An O atom (neighbours Zn at 1.97 Å (which has 4 O), Zn at 2.02 Å (4 O), Zn at 2.03 Å (4 O), In at 2.10 Å (4 O); 3.08 Å from the defect) at an O vacancy (charge +1; the missing O was bonded to 1 In and 3 Zn; nearest metals Zn at 1.7 Å, In at 1.8 Å, Zn at 2.2 Å, Zn at 2.7 Å and In at 3.2 Å) in amorphous oxide of In and Zn in the atomic ratio 1:2 was studied in r2SCAN (remark: not checked against measurements; a learned potential made the glass; it may ionize in a larger cell; this form is never the stable one in HSE06), where its Fermi contact coupling A_iso of ¹⁷O equals -64.0 MHz, its principal value of A(¹⁷O) with the smallest magnitude equals -50.0 MHz, its intermediate-magnitude principal value of the ¹⁷O hyperfine tensor equals -50.0 MHz and its ¹⁷O hyperfine principal value (largest in magnitude) equals -92.0 MHz.
Within HSE06 on r²SCAN geometries, an O atom (neighbours Ga at 1.82 Å (which has 4 O), Ga at 1.82 Å (4 O); H at 1.94 Å; 1.94 Å from the defect) with the most spin in its sphere at interstitial H (charge 0; as H on metal; nearest metals Ga at 1.8 Å, Ga at 2.5 Å, Ga at 2.5 Å, Ga at 2.8 Å and Ga at 3.0 Å) in amorphous Ga2O3 (remark: a learned potential made the glass; this form is never the stable one in HSE06) is found to have a Fermi contact coupling A_iso of ¹⁷O of -56.0 MHz, a principal value of A(¹⁷O) with the smallest magnitude of 5.0 MHz, an intermediate-magnitude principal value of the ¹⁷O hyperfine tensor of 6.0 MHz and a ¹⁷O hyperfine principal value (largest in magnitude) of -177 MHz.
Within HSE06 on r²SCAN geometries, an O atom (neighbours Zn at 1.91 Å (which has 3 O), Zn at 1.97 Å (4 O), Zn at 2.17 Å (4 O), In at 2.18 Å (5 O); 1.92 Å from the defect) at an O vacancy holding one H (charge 0; as H on metal; the missing O was bonded to 1 In and 2 Zn; nearest metals Zn at 1.8 Å, In at 2.2 Å, Zn at 2.5 Å, Zn at 2.8 Å and Zn at 3.0 Å) in a-InGaZnO (In:Ga:Zn = 1:3:6) (remark: not checked against measurements; a learned potential made the glass; it may ionize in a larger cell; this form is never the stable one in HSE06) is found to have a Fermi contact coupling A_iso of ¹⁷O of -88.0 MHz, a principal value of A(¹⁷O) with the smallest magnitude of -72.0 MHz, an intermediate-magnitude principal value of the ¹⁷O hyperfine tensor of -73.0 MHz and a ¹⁷O hyperfine principal value (largest in magnitude) of -119 MHz.
An O atom (neighbours Ga at 1.88 Å (which has 3 O), Ga at 1.89 Å (4 O), In at 2.20 Å (5 O); 2.45 Å from the defect) at an O vacancy (charge +1; the missing O was bonded to 2 In and 2 Ga; nearest metals Ga at 1.9 Å, In at 2.1 Å, Ga at 2.5 Å, In at 2.6 Å and Ga at 3.4 Å) in a-InGaZnO4 (low density, 5.53 g/cc) was studied in r2SCAN (remark: not checked against measurements; a learned potential made the glass; this form is never the stable one in HSE06), where its Fermi contact coupling A_iso of ¹⁷O equals -46.1 MHz, its principal value of A(¹⁷O) with the smallest magnitude equals -36.8 MHz, its intermediate-magnitude principal value of the ¹⁷O hyperfine tensor equals -36.9 MHz and its ¹⁷O hyperfine principal value (largest in magnitude) equals -64.6 MHz.
Within r2SCAN, an O atom (neighbours Ga at 1.85 Å (which has 3 O), Zn at 2.03 Å (5 O), Zn at 2.07 Å (4 O), Zn at 2.22 Å (5 O); 3.2 Å from the defect) at an O vacancy (charge +1; the missing O was bonded to 1 In, 1 Ga and 2 Zn; nearest metals Ga at 1.9 Å, Zn at 2.2 Å, Zn at 2.2 Å, In at 2.9 Å and Ga at 3.2 Å) in amorphous In-Ga-Zn oxide (In:Ga:Zn = 4:2:3) (remark: not checked against measurements; a learned potential made the glass; this form is never the stable one in HSE06) is found to have a Fermi contact coupling A_iso of ¹⁷O of -35.2 MHz, a principal value of A(¹⁷O) with the smallest magnitude of -19.3 MHz, an intermediate-magnitude principal value of the ¹⁷O hyperfine tensor of -19.5 MHz and a ¹⁷O hyperfine principal value (largest in magnitude) of -66.9 MHz.
Within r2SCAN, an O atom (neighbours Ga at 1.84 Å (which has 4 O), Ga at 1.86 Å (3 O), Zn at 1.95 Å (4 O); 3.28 Å from the defect) at an O vacancy (charge +1; the missing O was bonded to 2 Ga and 1 Zn; nearest metals Ga at 1.9 Å, Zn at 2.0 Å, Ga at 2.2 Å, Ga at 3.2 Å and Ga at 3.5 Å) in amorphous oxide of Ga and Zn in the atomic ratio 2:1 (remark: not checked against measurements; a learned potential made the glass; this form is never the stable one in HSE06) is found to have a Fermi contact coupling A_iso of ¹⁷O of -46.9 MHz, a principal value of A(¹⁷O) with the smallest magnitude of -37.9 MHz, an intermediate-magnitude principal value of the ¹⁷O hyperfine tensor of -38.1 MHz and a ¹⁷O hyperfine principal value (largest in magnitude) of -64.6 MHz.
An O atom (neighbours Zn at 1.95 Å (which has 3 O), Zn at 1.97 Å (4 O), Zn at 2.07 Å (4 O), Zn at 2.09 Å (4 O); 2.71 Å from the defect) at interstitial H (charge 0; as H on metal; nearest metals Zn at 1.7 Å, Zn at 1.9 Å, Ga at 2.9 Å, Zn at 3.6 Å and Ga at 3.7 Å) in amorphous oxide of Ga and Zn in the atomic ratio 1:2 was studied in HSE06 on r²SCAN geometries (remark: a learned potential made the glass; the structure isn't a minimum in HSE06; this form is never the stable one in HSE06), where its Fermi contact coupling A_iso of ¹⁷O equals -26.2 MHz, its principal value of A(¹⁷O) with the smallest magnitude equals -6.0 MHz, its intermediate-magnitude principal value of the ¹⁷O hyperfine tensor equals -6.2 MHz and its ¹⁷O hyperfine principal value (largest in magnitude) equals -66.3 MHz.
An O atom (neighbours Zn at 1.96 Å (which has 4 O), Zn at 2.09 Å (4 O), In at 2.20 Å (6 O), In at 2.40 Å (6 O); H at 2.23 Å; 2.23 Å from the defect) at interstitial H (charge 0; as H on metal; nearest metals Zn at 1.7 Å, Zn at 1.9 Å, Zn at 2.5 Å, Zn at 3.1 Å and Zn at 3.1 Å) in amorphous oxide of In and Zn in the atomic ratio 1:1 was studied in HSE06 on r²SCAN geometries (remark: a learned potential made the glass; the structure isn't a minimum in HSE06; this form is never the stable one in HSE06), where its Fermi contact coupling A_iso of ¹⁷O equals -49.9 MHz, its principal value of A(¹⁷O) with the smallest magnitude equals -27.6 MHz, its intermediate-magnitude principal value of the ¹⁷O hyperfine tensor equals -27.8 MHz and its ¹⁷O hyperfine principal value (largest in magnitude) equals -94.3 MHz.
Within HSE06 on r²SCAN geometries, an O atom (neighbours Ga at 1.83 Å (which has 4 O), Ga at 1.88 Å (3 O), Ga at 1.90 Å (4 O); 3.08 Å from the defect) at an O vacancy holding one H (charge 0; as H on metal; the missing O was bonded to 3 Ga; nearest metals Ga at 1.9 Å, Ga at 1.9 Å, Ga at 2.0 Å, Ga at 3.3 Å and Ga at 3.3 Å) in a-InGaZnO (In:Ga:Zn = 1:3:2) (remark: not checked against measurements; a learned potential made the glass; it may ionize in a larger cell; this form is never the stable one in HSE06) is found to have a Fermi contact coupling A_iso of ¹⁷O of -85.0 MHz, a principal value of A(¹⁷O) with the smallest magnitude of -76.0 MHz, an intermediate-magnitude principal value of the ¹⁷O hyperfine tensor of -77.0 MHz and a ¹⁷O hyperfine principal value (largest in magnitude) of -102 MHz.
An O atom (neighbours Ga at 1.85 Å (which has 3 O), Ga at 1.85 Å (4 O), Zn at 2.00 Å (4 O); 2.86 Å from the defect) at an O vacancy (charge +1; the missing O was bonded to 1 In, 2 Ga and 1 Zn; nearest metals Ga at 1.8 Å, Zn at 2.3 Å, Ga at 2.4 Å, In at 2.5 Å and Ga at 3.6 Å) in a-InGaZnO (In:Ga:Zn = 1:2:1) was studied in HSE06 on r²SCAN geometries (remark: not checked against measurements; a learned potential made the glass; this form is never the stable one in HSE06), where its Fermi contact coupling A_iso of ¹⁷O equals -46.6 MHz, its principal value of A(¹⁷O) with the smallest magnitude equals -33.6 MHz, its intermediate-magnitude principal value of the ¹⁷O hyperfine tensor equals -33.8 MHz and its ¹⁷O hyperfine principal value (largest in magnitude) equals -72.3 MHz.
Within HSE06 on r²SCAN geometries, an O atom (neighbours In at 2.04 Å (which has 4 O), In at 2.15 Å (6 O), In at 2.20 Å (5 O), In at 2.24 Å (6 O); 2.71 Å from the defect) at an O vacancy (charge +1; the missing O was bonded to 3 In and 1 Ga; nearest metals In at 1.9 Å, Ga at 2.2 Å, In at 2.7 Å, In at 3.4 Å and In at 3.6 Å) in a-InGaZnO (In:Ga:Zn = 2:1:1) (remark: not checked against measurements; a learned potential made the glass; this form is never the stable one in HSE06) is found to have a Fermi contact coupling A_iso of ¹⁷O of -63.7 MHz, a principal value of A(¹⁷O) with the smallest magnitude of -53.6 MHz, an intermediate-magnitude principal value of the ¹⁷O hyperfine tensor of -54.0 MHz and a ¹⁷O hyperfine principal value (largest in magnitude) of -83.5 MHz.
An O atom (neighbours Zn at 1.96 Å (which has 4 O), In at 2.14 Å (5 O), In at 2.20 Å (5 O), In at 2.30 Å (4 O); 4.06 Å from the defect) at an O vacancy (charge +1; the missing O was bonded to 3 In; nearest metals In at 2.3 Å, In at 2.4 Å, In at 2.8 Å, In at 3.0 Å and In at 3.2 Å) in amorphous In-Zn oxide (In:Zn = 5:1) was studied in LAK on r²SCAN geometries (remark: not checked against measurements; a learned potential made the glass; it may ionize in a larger cell; this form is never the stable one in HSE06), where its Fermi contact coupling A_iso of ¹⁷O equals -62.4 MHz, its principal value of A(¹⁷O) with the smallest magnitude equals -55.0 MHz, its intermediate-magnitude principal value of the ¹⁷O hyperfine tensor equals -55.1 MHz and its ¹⁷O hyperfine principal value (largest in magnitude) equals -77.1 MHz.